monoclinic SrSnS2 (strontium tin sulfide) (Cm), (010) face, 5.9 Å film by MS2 (remark: doubtful: it includes the strain energy of another functional's geometry) -> E_surf 0.2 J/m²